Within DFT (r2SCAN), barium calcium gallium fluoride (BaCaGaF7) in P2/c, monoclinic is found to have a distance to the convex hull of 0.0 meV per atom, an energy of cohesion of 5.06 eV atom⁻¹ and a crystallographic density D_x of 4.54 g/cm³.

Within r2SCAN + spin-orbit coupling, ordered AgInTe1.5S0.5 in C2, monoclinic (remark: The undoped crystal's own electrons and holes change the coefficient by 10 μV/K or more up to 10¹⁸ per cm³ at 600 K and up to 10¹⁹ at 900 K, and the second set's often at heavier doping and lower temperature too. Those values, of which some even have their sign reversed, hang on the gap, and on giving electrons and holes the same relaxation time. r2SCAN usually makes a gap too narrow. HSE06 gives these bands a gap of 0.94 eV) is found to have an intrinsic S at room temperature (DOS scattering model) of -876 μV K⁻¹, an intrinsic S at T = 600 K (DOS scattering model) of -438 μV K⁻¹ and an intrinsic S at T = 900 K (DOS scattering model) of -284 μV K⁻¹.